Computed values

At the r²SCAN level, copper zinc silicon sulfide (space group Pc, No. 7) shows a lattice thermal conductivity along a at 300 K by the Boltzmann equation in r2SCAN of 6.74 W/(m K), a lattice thermal conductivity along b at 300 K by the Boltzmann equation in r2SCAN of 5.77 W/(m K), a lattice thermal conductivity along c at 300 K by the Boltzmann equation in r2SCAN of 6.18 W/(m K), a free path beyond which half of the heat is carried at 300 K by the Boltzmann equation in r2SCAN of 184.2 nm, a mean lattice thermal conductivity with one isotope of each element at 300 K by the Boltzmann equation in r2SCAN of 6.18 W/(m K) and a share of the heat-carrying phonons' scattering that is by four-phonon collisions at 300 K by the Boltzmann equation in r2SCAN of 12.0 %. According to r²SCAN+rVV10, ScSbS3 (space group P21/m) has a lattice thermal conductivity along a at 300 K by the Boltzmann equation in r2SCAN of 5.59 W/(m K), a lattice thermal conductivity along b at 300 K by the Boltzmann equation in r2SCAN of 8.73 W/(m K), a lattice thermal conductivity along c at 300 K by the Boltzmann equation in r2SCAN of 1.31 W/(m K), a free path beyond which half of the heat is carried at 300 K by the Boltzmann equation in r2SCAN of 64.7 nm, a mean lattice thermal conductivity with one isotope of each element at 300 K by the Boltzmann equation in r2SCAN of 5.23 W/(m K) and a share of the heat-carrying phonons' scattering that is by four-phonon collisions at 300 K by the Boltzmann equation in r2SCAN of 4.2 %. According to r²SCAN, Mg3Ti2O7 (space group Cmc21, No. 36) has a lattice thermal conductivity along a at 300 K by the Boltzmann equation in r2SCAN of 3.60 W/(m K), a lattice thermal conductivity along b at 300 K by the Boltzmann equation in r2SCAN of 4.04 W/(m K), a lattice thermal conductivity along c at 300 K by the Boltzmann equation in r2SCAN of 3.73 W/(m K), a free path beyond which half of the heat is carried at 300 K by the Boltzmann equation in r2SCAN of 20.5 nm, a mean lattice thermal conductivity with one isotope of each element at 300 K by the Boltzmann equation in r2SCAN of 3.80 W/(m K) and a share of the heat-carrying phonons' scattering that is by four-phonon collisions at 300 K by the Boltzmann equation in r2SCAN of 12.9 %. At the r²SCAN+rVV10 level, geikielite (magnesium titanate) shows a lattice thermal conductivity along a at 300 K by the Boltzmann equation in r2SCAN of 13.37 W/(m K), a lattice thermal conductivity along b at 300 K by the Boltzmann equation in r2SCAN of 13.37 W/(m K), a lattice thermal conductivity along c at 300 K by the Boltzmann equation in r2SCAN of 12.35 W/(m K), a free path beyond which half of the heat is carried at 300 K by the Boltzmann equation in r2SCAN of 53.0 nm, a mean lattice thermal conductivity with one isotope of each element at 300 K by the Boltzmann equation in r2SCAN of 13.19 W/(m K) and a share of the heat-carrying phonons' scattering that is by four-phonon collisions at 300 K by the Boltzmann equation in r2SCAN of 4.1 %. Measurements on MgTiO3 (R-3) find a thermal conductivity of 6.7 W/(m K) (ceramic, 298 K, 1.7% porosity). At the r²SCAN level, Ruddlesden-Popper Ba2ZrO4 (space group I4/mmm) shows a lattice thermal conductivity along a at 300 K by the Boltzmann equation in r2SCAN of 3.93 W/(m K), a lattice thermal conductivity along b at 300 K by the Boltzmann equation in r2SCAN of 3.93 W/(m K), a lattice thermal conductivity along c at 300 K by the Boltzmann equation in r2SCAN of 2.98 W/(m K), a free path beyond which half of the heat is carried at 300 K by the Boltzmann equation in r2SCAN of 11.1 nm, a mean lattice thermal conductivity with one isotope of each element at 300 K by the Boltzmann equation in r2SCAN of 3.63 W/(m K) and a share of the heat-carrying phonons' scattering that is by four-phonon collisions at 300 K by the Boltzmann equation in r2SCAN of 17.6 %. At the r²SCAN level, SrCa3Sn4O12 (space group Pm, No. 6) shows a lattice thermal conductivity along a at 300 K by the Boltzmann equation in r2SCAN of 5.18 W/(m K), a lattice thermal conductivity along b at 300 K by the Boltzmann equation in r2SCAN of 5.14 W/(m K), a lattice thermal conductivity along c at 300 K by the Boltzmann equation in r2SCAN of 5.01 W/(m K), a free path beyond which half of the heat is carried at 300 K by the Boltzmann equation in r2SCAN of 40.8 nm, a mean lattice thermal conductivity with one isotope of each element at 300 K by the Boltzmann equation in r2SCAN of 5.13 W/(m K) and a share of the heat-carrying phonons' scattering that is by four-phonon collisions at 300 K by the Boltzmann equation in r2SCAN of 12.2 %. According to r²SCAN, chalcopyrite zinc germanium arsenide (space group I-42d, No. 122) has a lattice thermal conductivity along a at 300 K by the Boltzmann equation in r2SCAN of 19.30 W/(m K), a lattice thermal conductivity along b at 300 K by the Boltzmann equation in r2SCAN of 19.30 W/(m K), a lattice thermal conductivity along c at 300 K by the Boltzmann equation in r2SCAN of 20.18 W/(m K), a free path beyond which half of the heat is carried at 300 K by the Boltzmann equation in r2SCAN of 209.9 nm, a mean lattice thermal conductivity with one isotope of each element at 300 K by the Boltzmann equation in r2SCAN of 20.21 W/(m K) and a share of the heat-carrying phonons' scattering that is by four-phonon collisions at 300 K by the Boltzmann equation in r2SCAN of 8.5 %. Experiment gives it a thermal conductivity of 0.11 W/(cm K) (300 K) and a thermal conductivity of 0.114 W/(cm K) (chalcopyrite). At the r²SCAN+rVV10 level, Ag2MgGeS4 (space group I-4) shows a lattice thermal conductivity along a at 300 K by the Boltzmann equation in r2SCAN of 0.61 W/(m K), a lattice thermal conductivity along b at 300 K by the Boltzmann equation in r2SCAN of 0.61 W/(m K), a lattice thermal conductivity along c at 300 K by the Boltzmann equation in r2SCAN of 0.51 W/(m K), a free path beyond which half of the heat is carried at 300 K by the Boltzmann equation in r2SCAN of 2.8 nm, a mean lattice thermal conductivity with one isotope of each element at 300 K by the Boltzmann equation in r2SCAN of 0.58 W/(m K) and a share of the heat-carrying phonons' scattering that is by four-phonon collisions at 300 K by the Boltzmann equation in r2SCAN of 37.1 %. At the r²SCAN+rVV10 level, Mg2SnSe4 (space group Pnma, No. 62) shows a lattice thermal conductivity along a at 300 K by the Boltzmann equation in r2SCAN of 1.46 W/(m K), a lattice thermal conductivity along b at 300 K by the Boltzmann equation in r2SCAN of 2.26 W/(m K), a lattice thermal conductivity along c at 300 K by the Boltzmann equation in r2SCAN of 2.79 W/(m K), a free path beyond which half of the heat is carried at 300 K by the Boltzmann equation in r2SCAN of 37.7 nm, a mean lattice thermal conductivity with one isotope of each element at 300 K by the Boltzmann equation in r2SCAN of 2.20 W/(m K) and a share of the heat-carrying phonons' scattering that is by four-phonon collisions at 300 K by the Boltzmann equation in r2SCAN of 6.0 %. According to r²SCAN+rVV10, GeSi2Se6 (space group C2/c) has a lattice thermal conductivity along a at 300 K by the Boltzmann equation in r2SCAN of 2.09 W/(m K), a lattice thermal conductivity along b at 300 K by the Boltzmann equation in r2SCAN of 1.56 W/(m K), a lattice thermal conductivity along c at 300 K by the Boltzmann equation in r2SCAN of 1.70 W/(m K), a free path beyond which half of the heat is carried at 300 K by the Boltzmann equation in r2SCAN of 31.0 nm, a mean lattice thermal conductivity with one isotope of each element at 300 K by the Boltzmann equation in r2SCAN of 1.83 W/(m K) and a share of the heat-carrying phonons' scattering that is by four-phonon collisions at 300 K by the Boltzmann equation in r2SCAN of 12.9 %. According to r²SCAN, HgCd5O6 (space group C2/m, No. 12) (remark: without scattering by electrons) has a lattice thermal conductivity along a at 300 K by the Boltzmann equation in r2SCAN of 4.12 W/(m K), a lattice thermal conductivity along b at 300 K by the Boltzmann equation in r2SCAN of 3.93 W/(m K), a lattice thermal conductivity along c at 300 K by the Boltzmann equation in r2SCAN of 4.00 W/(m K), a mean lattice thermal conductivity with one isotope of each element at 300 K by the Boltzmann equation in r2SCAN of 4.05 W/(m K) and a lattice thermal conductivity in its best direction at 300 K by the Boltzmann equation in r2SCAN of 4.22 W/(m K). At the r²SCAN+rVV10 level, CdIn2GeAs4 (space group I-42m, No. 121) shows a lattice thermal conductivity along a at 300 K by the Boltzmann equation in r2SCAN of 10.00 W/(m K), a lattice thermal conductivity along b at 300 K by the Boltzmann equation in r2SCAN of 10.00 W/(m K), a lattice thermal conductivity along c at 300 K by the Boltzmann equation in r2SCAN of 9.22 W/(m K), a free path beyond which half of the heat is carried at 300 K by the Boltzmann equation in r2SCAN of 262.0 nm, a mean lattice thermal conductivity with one isotope of each element at 300 K by the Boltzmann equation in r2SCAN of 9.82 W/(m K) and a share of the heat-carrying phonons' scattering that is by four-phonon collisions at 300 K by the Boltzmann equation in r2SCAN of 15.6 %. According to r²SCAN, Cu2ZnGeTeS3 (space group Cm) has a lattice thermal conductivity along a at 300 K by the Boltzmann equation in r2SCAN of 7.29 W/(m K), a lattice thermal conductivity along b at 300 K by the Boltzmann equation in r2SCAN of 5.82 W/(m K), a lattice thermal conductivity along c at 300 K by the Boltzmann equation in r2SCAN of 6.60 W/(m K), a free path beyond which half of the heat is carried at 300 K by the Boltzmann equation in r2SCAN of 132.4 nm, a mean lattice thermal conductivity with one isotope of each element at 300 K by the Boltzmann equation in r2SCAN of 6.58 W/(m K) and a share of the heat-carrying phonons' scattering that is by four-phonon collisions at 300 K by the Boltzmann equation in r2SCAN of 13.0 %. At the r²SCAN level, dolomite-type MgSn(BO3)2 shows a lattice thermal conductivity along a at 300 K by the Boltzmann equation in r2SCAN of 17.65 W/(m K), a lattice thermal conductivity along b at 300 K by the Boltzmann equation in r2SCAN of 17.65 W/(m K), a lattice thermal conductivity along c at 300 K by the Boltzmann equation in r2SCAN of 12.16 W/(m K), a free path beyond which half of the heat is carried at 300 K by the Boltzmann equation in r2SCAN of 58.5 nm, a mean lattice thermal conductivity with one isotope of each element at 300 K by the Boltzmann equation in r2SCAN of 16.56 W/(m K) and a share of the heat-carrying phonons' scattering that is by four-phonon collisions at 300 K by the Boltzmann equation in r2SCAN of 3.1 %. At the r²SCAN level, Nd3GaTe2 (space group Immm, No. 71) (remark: without scattering by electrons; metallic, and in good metals electrons carry most of the heat; the lattice part leaves out scattering by electrons, so may be too high) shows a lattice thermal conductivity along a at 300 K by the Boltzmann equation in r2SCAN of 11.98 W/(m K), a lattice thermal conductivity along b at 300 K by the Boltzmann equation in r2SCAN of 13.76 W/(m K), a lattice thermal conductivity along c at 300 K by the Boltzmann equation in r2SCAN of 10.75 W/(m K), a mean lattice thermal conductivity with one isotope of each element at 300 K by the Boltzmann equation in r2SCAN of 12.79 W/(m K) and a lattice thermal conductivity in its best direction at 300 K by the Boltzmann equation in r2SCAN of 13.76 W/(m K). According to r²SCAN+rVV10, Ga4SnSb2Se (space group I-42m, No. 121) has a lattice thermal conductivity along a at 300 K by the Boltzmann equation in r2SCAN of 11.65 W/(m K), a lattice thermal conductivity along b at 300 K by the Boltzmann equation in r2SCAN of 11.65 W/(m K), a lattice thermal conductivity along c at 300 K by the Boltzmann equation in r2SCAN of 9.62 W/(m K), a free path beyond which half of the heat is carried at 300 K by the Boltzmann equation in r2SCAN of 152.2 nm, a mean lattice thermal conductivity with one isotope of each element at 300 K by the Boltzmann equation in r2SCAN of 11.17 W/(m K) and a share of the heat-carrying phonons' scattering that is by four-phonon collisions at 300 K by the Boltzmann equation in r2SCAN of 12.8 %.